tetragonal ScZn2Ga2 (I4/mmm) by PBEsol -> formation energy per atom -0.35 eV atom⁻¹
monoclinic HfZrTiPd2Ni2As4 (Pm), neutral hafnium vacancy, 44-atom supercell by mBEEF -> calculated highest occupied to lowest unoccupied eigenvalue gap 0.000 eV
zinc-blende cuprous iodide, substitutional selenium impurity at the iodine site, 1 in every 16 substituted by optB88-vdW -> calculated largest gap near EF 0.899 eV, calculated highest occupied to lowest unoccupied eigenvalue gap 0.000 eV; vs expt.: undoped CuI (sphalerite, F-43m): band gap = 3.06 eV (298 K)
tetragonal Mg5RhAg (P4/mmm), substitutional nickel impurity at the rhodium site, 1 in every 4 substituted by HSE06 -> substitution energy E_sub 1.36 eV